With r2SCAN, we obtain for a Zn atom (bonded to 4 O; 3.09 Å from the defect) at interstitial H (charge +1; as a hydroxyl; nearest metals Ga at 2.4 Å, Zn at 2.6 Å, Ga at 2.6 Å, Ga at 3.1 Å and Zn at 3.1 Å) in amorphous form of InGaZnO4 (remark: such values missed their lab check; a learned potential made the glass) a quadrupole coupling C_Q of ⁶⁷Zn of -17.9 MHz and a field-gradient asymmetry η of 0.76.